1. reconstructed NH2,NH-terminated amorphous Si3N4 after addition of HCl at 3.4 per nm², recoil ejection of NH3 from the surface, T = 0 K, supercell area 1.16 nm², outward normal recoil of the whole NH3 species, with its N atom 2.00 Å deeper than the topmost atom and 1 N–Si bond to the surface: r2SCAN molecular dynamics (remark: not checked against measurements; a learned potential made the glass) estimated outward translational kinetic energy of emitted NH3 far from the surface, given a recoil of 4.437 eV 0.22 eV, estimated outward translational kinetic energy of emitted NH3 far from the surface, given a recoil of 5.326 eV 1.26 eV